First-principles data

We ran vdW-DF3-opt2 on tetragonal CuScCl4 in I-4, No. 82 and found that its volume is 24.7 Å³/atom.

We ran GGA-PBEsol on orthorhombic Ti3Ir2NiZnAl2 in Amm2, No. 38 (remark: doubtful) and found that its resistivity at 300 K is 135.3 μΩ cm.